Computed values

Crystal	Space group	System	Theory	Remark	Result
Na2O	Fm-3m	-1.2% uniaxial strain along [111]	DFT (LDA)	-	elastic strain energy 0.485 meV atom⁻¹; uniaxial tensile stress (negative in compression) -0.971 GPa
Cu<sub>4</sub>In<sub>3</sub>Sn	Pmm2	+2.4% strain applied along the [001] axis	MACE-MPA-0 (machine-learned potential)	-	elastic strain energy 1.910 meV atom⁻¹; uniaxial tensile stress (negative in compression) 1.365 GPa
Rb<sub>4</sub>Pd<sub>3</sub>Ni<sub>3</sub>S<sub>8</sub>	C2	biaxially strained by +1% in the (001) plane	DFT-PBE	-	elastic strain energy 0.465 meV atom⁻¹; mean biaxial stress (tension positive) 0.298 GPa
KGdCr<sub>2</sub>O<sub>6</sub>	P4/mmm	biaxially strained by -4.5% in the (001) plane	PET-OMat-S (machine-learned potential)	-	elastic strain energy 36.89 meV atom⁻¹; mean biaxial stress (tension positive) -12.80 GPa
beta-LiPb	Pm-3m	-3.6% uniaxial strain along [110], other dimensions held	PET-MAD-S 1.6 (machine-learned potential)	-	elastic strain energy 4.828 meV atom⁻¹; uniaxial tensile stress (negative in compression) -2.014 GPa
LiAuSb	P4/nmm	biaxially strained by -2% in the (100) plane	MACE-MPA-0 (machine-learned potential)	-	elastic strain energy 4.049 meV atom⁻¹; mean biaxial stress (tension positive) -1.465 GPa
hexagonal-diamond germanium	-	biaxially strained by +2.4% in the (10-10) plane	DFT-HSE06	doubtful: it includes the strain energy of another functional's geometry	elastic strain energy 15.11 meV atom⁻¹
hexagonal vanadium disilicide	-	-2.4% strain applied along the [11-20] axis	SevenNet-0 (machine-learned potential)	-	elastic strain energy 3.587 meV atom⁻¹; uniaxial tensile stress (negative in compression) -3.935 GPa
InGaN<sub>2</sub>	Pmn2<sub>1</sub>	biaxially strained by +1% in the (001) plane	PET-OMat-S (machine-learned potential)	-	elastic strain energy 2.556 meV atom⁻¹; mean biaxial stress (tension positive) 2.917 GPa
zinc-blende silicon carbide	-	biaxially strained by +1% in the (001) plane	GFN1-xTB (tight binding)	-	elastic strain energy 2.432 meV atom⁻¹; mean biaxial stress (tension positive) 3.416 GPa
Cd<sub>2</sub>Zn<sub>2</sub>S<sub>3</sub>Se	P3m1	biaxially strained by +1% in the (0001) plane	r²SCAN+rVV10	-	elastic strain energy 1.578 meV atom⁻¹; mean biaxial stress (tension positive) 1.086 GPa
molybdenum trioxide (MoO<sub>3</sub>)	-	freestanding sheet, biaxial in-plane strain ε = +2%	DFT-r2SCAN	-	elastic strain energy 5.825 meV atom⁻¹; average in-plane stress (tensile positive) 2.773 N/m